DFT results

crystal & symmetry & theory & remark & result \\
\hline
orthorhombic Mo$_{2}$RhNi & #47 & LDA & - & softest optical mode frequency at q = 0 (negative if unstable) 132.6 cm⁻¹ \\
trigonal GaAl$_{3}$N$_{2}$Sb$_{2}$ & #156 & HSE06 & without LO-TO splitting & top zone-centre optical mode 739 cm⁻¹ \\
tetragonal Pd$_{2}$AuCu$_{3}$ & #123 & PBEsol & - & V/N 13.4 Å³/atom \\
CaVO2H & P4/mmm & r2SCAN+SOC & not the ground state; doubtful & DOS within ~0.2 eV of E$_{F}$ 0.389 states/eV per atom \\
LuCuO2 & R-3m & HSE06 & - & enthalpy of formation -2.50 eV/atom \\
rhombohedral Ca$_{2}$LaNbO$_{6}$ & #148 & r²SCAN & - & softest optical mode frequency at q = 0 (negative if unstable) 109.4 cm⁻¹; average high-frequency dielectric constant 4.264; direction-averaged n(0) 2.065; birefringence Δn (n$_{e}$ − n$_{o}$) 0.009 \\
AlGa3P3As & Pm & PET-OMAD-S (machine-learned potential) & - & bulk modulus 76 GPa \\
trigonal SrCa$_{2}$S$_{3}$ & #164 & MACE-MPA-0+D3(BJ) (machine-learned potential) & - & V/N 23.9 Å³/atom \\